DFT results

DFT-HSE06 run on an N dangling bond (backed by three Ga) with added H near the interface of Si3N4 on the polar faces of GaN, 1.0 Å into the GaN from interface 2, the N face, (000-1), of GaN against Si3N4 (remark: one site in one model; the defect moves or rebonds away from this site; a lower structure may be missing; not checked against measurements) finished: H binding energy relative to the gas-phase atom (positive when bound, E_F midway between the VBM and CBM of GaN) = 3.51 eV, energy gain on capture of a neutral H atom from vacuum (Fermi level at the GaN conduction-band minimum, positive if exothermic) = 1.90 eV
harmonic transition-state theory on rev-vdW-DF2 run on reaction SiH2I2* → SiHI2* + H* on Si-terminated NbSi2(10-12) precovered with 7.8 CH3 per nm², supercell area of 1.53 nm² (remark: this method missed its lab check on clean surfaces' barriers; the surface itself rearranges; an adsorbed state may be short-lived; it may split as it lands; the layer rearranges into a higher form than its reference, and a lower one may exist; may include a further rebuilding of the surface) finished: log10 of the rate constant of the forward reaction in s⁻¹ at 200 °C = 1.8, log10 of the rate constant of the forward reaction in s⁻¹ at 300 °C = 3.7, log10 of the rate constant of the forward reaction in s⁻¹ at 400 °C = 5.0